Calculated properties

[transition-state theory on optB88-vdW//r²SCAN+rVV10 (no better than guessing on published processes)] bare Mo(110) versus amorphous SiO2 with 4.1 OH per nm², initial uptake of Mo(C6H6)2 after the inhibitor bis(dimethylamino)dimethylsilane (100 Pa; a layer with a one-molecule gap in each cell wherever it stays), precursor at 10 Pa (remark: r2SCAN+rVV10 missed its lab check on sticking probabilities; first steps on ideal surfaces, not a film's selectivity; one patch of a glass that a learned potential made; the slab has a lower form; this approach missed its lab check on selectivity; uptake on Mo(110) may be too high; uptake on SiO2 is rough): log10 uptake rate on Mo(110) minus log10 uptake rate on SiO2 at 150 °C = 14.8, log10 uptake rate on Mo(110) minus log10 uptake rate on SiO2 at 250 °C = 12.9
[r²SCAN+rVV10] AlHMe2 adsorbed on bare NiAl(110), coverage 1.08 per nm², intact (remark: partly dissociated, with a bond stretched by over 18%): surface distortion energy = 0.15 eV, adsorbate contribution to the deformation energy = 1.41 eV, E_int between the deformed adsorbate and surface = -3.62 eV, nonlocal correlation contribution to the adsorption energy (dispersion) = -0.33 eV
[B3LYP-D4/C-PCM] first transition state in the aqueous cleavage of the Si-N bond of Si(NHSiH3)2(OH)-NHSiH3 (a cluster model of silicon nitride) by two HF, 3 further explicit waters, etchant at 1 mol/L, its parts already together, associative path; at this point: Si-F forms and H transfer: Si(central)–N(leaving) bond length = 1.843 angstrom, absolute value of the imaginary frequency = 44 1/cm, Si···F distance for the bond being formed = 2.508 angstrom, angle between the incoming and leaving groups at the reaction center = 76 degrees
[rev-vdW-DF2//r²SCAN+rVV10] disordered RuO2 layer on Ru(0001), with 3.8 OH per nm² (a model of ruthenium's native oxide), reaction Ru(tmm)(CO)3 → C7H5O3Ru* + H* (by C-H scission; Ru(tmm)(CO)3 = tricarbonyl(trimethylenemethane)ruthenium), 1.57 nm² cell (remark: r2SCAN+rVV10 missed its lab check on barriers; its electronic state is in doubt; one patch of a glass that a learned potential made): E_TS − E(separated reactants) = 0.59 eV